DFT results

Formula & System & Functional & Remark & Overall ΔE per removed atom [eV] \\
\hline
fluorinated m-HfO2(-111), F areal density 18.3 × 10¹⁴ cm⁻² & reaction Hf* + 4 F* + HI(g) → Hf vacancy + HfF3I(g) + HF(g) at a top Hf atom (originally bonded to already come out onto the surface, 6.3 Å from its site, and has 6 F), for a reconstructed variant of the surface, lateral cell area 1.31 nm² & HSE06-D3(BJ)//r²SCAN+rVV10 & r2SCAN+rVV10 missed its lab check on which materials etch; the surface has many rebuilt forms, and lower ones may exist; the surface is metastable, as it has a lower form & 2.87 \\